Computed values

formula & space group & case & theory & remark & result \\
\hline
HfSnS$_4$ & Pmc2$_1$, no. 26 & nanosheet, 1 layer & r²SCAN+D3(BJ) & - & electron affinity 6.21 eV \\
La$_3$NiInSbS$_6$ & P1, no. 1 & far pair & HSE06 & doubtful: it includes the strain energy of another functional's geometry & interaction energy of the pair (negative for attraction) -0.748 eV \\
MgYPd5As2 & P4/mmm & - & MACE-MPA-0 (machine-learned potential) & - & elastic constant C44 14.53 GPa; highest zone-centre vibration of the computed cell 214.6 cm⁻¹; Poisson's ratio (Hill average) 0.399; longitudinal speed of sound in a polycrystal 3.952 km/s; transverse speed of sound in a polycrystal 1.618 km/s; elastic Debye temperature 211.2 K \\
NbMoW$_{12}$Al$_2$ & C2/m, no. 12 & - & HSE06 & - & computed band gap 0.00 eV \\
Zr$_2$NiGe$_2$ & C2/m, no. 12 & point defect $\mathrm{Pd_{Ni}}$, 1 in 6 & vdW-DF-C09 & - & density of states within about 0.4 eV of the Fermi level 0.530 states/eV per atom \\
UPS & P4/nmm, no. 129 & point defect $\mathrm{Br_{S}}$, 25% Br & M06-SX & - & net spin moment of the cell 10.11 μB; largest spin moment on one atom 2.646 μB \\
V$_2$RhC & P6$_3$/mmc, no. 194 & - & r2SCAN & - & formation energy -0.58 eV/atom \\
MnAl$_{10}$Au$_2$ & P1, no. 1 & close pair & r2SCAN & - & shortest distance between the two Au atoms 2.997 Å \\
Y3MoC3 & Cmcm & neutral Y vacancy (site 1 of 2), 28-atom cell & r2SCAN & - & density of states within about 0.4 eV of the Fermi level 0.246 states/eV per atom \\
YNi$_2$Zn (001) surface & Pmma, no. 51 & 19.6 Å film & r2SCAN & - & mean distance to the nearest neighbour 2.493 Å; distance between the film's outermost nuclei 17.42 Å; shortest distance between two atoms 2.408 Å \\
CoCu2Al3 & P3m1 & neutral Al vacancy (next to 9 Al and 3 Cu), 54-atom cell, from the pure elements & PBEsol & - & formation energy 1.07 eV \\
V$_2$W$_4$CN$_5$ & P3m1, no. 156 & point defect $\mathrm{S_{N}}$ (site 5 of 5), 5% S & r2SCAN & doubtful: the cells may differ in a second way, such as a distortion that only some of them made, so their differences needn't come from the stated change & lattice constant c 17.69 Å; change in volume per atom 4.980 % \\
Mg$_2$ZnO$_3$ (100) surface & P4/nmm, no. 129 & 9.0 Å film & r2SCAN & - & surface energy 2.22 J/m2 \\
Ba2Ag4SbAs3 & C222 & Pb substituting for As (5-fold site), 1 in 9 & N12 & - & density of states within about 0.4 eV of the Fermi level 0.348 states/eV per atom \\
Y$_2$TeSe (110) surface & P4mm, no. 99 & 5.8 Å film & LDA+SOC & - & density of states within about 0.2 eV of the Fermi level 0.490 states/eV per atom \\
BaAgSi & - & (11-20) film, about 11 Å thick (on the ordered crystal's own axes), with Au for the outermost Ag & HSE06 & - & work function 3.25 eV \\